Calculated properties

At the ωB97X-D3(BJ) level, gaseous HfCl3(NiPr2)⁻ (doublet, anion of: trichloro(diisopropylamido)hafnium) shows a largest Cl–Hf–N bond angle of 133 degrees.